First-principles data

With r2SCAN, we obtain for YCoIr (Imma, orthorhombic) a field gradient's asymmetry (Y) of 0.09 and a field gradient's asymmetry (Co) of 0.48. With r2SCAN+rVV10, we obtain for Bi$_{2}$Hg$_{3}$S$_{2}$Cl$_{8}$ (C2/m, monoclinic) a field gradient's asymmetry (Bi) of 0.24. Calculations on La2Au4Al3 (Cmce) with r2SCAN yield a field gradient's asymmetry (La) of 0.78. Calculations on Nb$_{2}$RhIr$_{3}$ (Cmmm, orthorhombic) with r2SCAN yield a field gradient's asymmetry (Nb) of 0.13 and a field gradient's asymmetry (Rh) of 0.86. Calculations on Y$_{2}$CoIrGa (Imm2, orthorhombic) with r2SCAN yield a field gradient's asymmetry (Co) of 0.60. With r2SCAN, we obtain for GdPt$_{2}$Si (Pnma, orthorhombic) a field gradient's asymmetry (Si) of 0.41. With r2SCAN, we obtain for CrPd$_{4}$Au (C2/m, monoclinic) a field gradient's asymmetry (Cr) of 0.42, a field gradient Vzz (Au) of 7.32 ×10²¹ V/m² and a field gradient's asymmetry (Au) of 0.40. With r2SCAN, we obtain for PdPt$_{14}$Sn (Amm2, orthorhombic) a field gradient's asymmetry (Sn) of 0.15. Calculations on Au4Bi (Imma) with r2SCAN yield a field gradient's asymmetry (Bi) of 0.11. With r2SCAN, we obtain for SrCa$_{2}$Zn (Immm, orthorhombic) a field gradient's asymmetry (Sr) of 0.39, a field gradient Vzz (Ca) of 1.59 ×10²¹ V/m² and a field gradient's asymmetry (Ca) of 0.07. Calculations on NaLiOsBr$_{6}$ (P$\bar{3}$1c, trigonal) with r2SCAN+rVV10 yield a field gradient's asymmetry (Li) of 0.29. Calculations on C7H9AuCl2N (C2/m) with r2SCAN+rVV10 yield a field gradient's asymmetry (N) of 0.68. With r2SCAN, we obtain for La$_{5}$Al$_{2}$As (I4/mcm, tetragonal) a field gradient's asymmetry (Al) of 0.13. Calculations on Pt$_{3}$SnBi$_{2}$ (Cmcm, orthorhombic) with r2SCAN yield a field gradient's asymmetry (Bi) of 0.62. With r2SCAN, we obtain for La2Pt6SnSi (Pmmn) a field gradient's asymmetry (La) of 0.11. Calculations on ordered GeSe$_{0.8}$S$_{0.2}$ (C2/m, monoclinic) with r2SCAN yield a field gradient's asymmetry (S) of 0.59.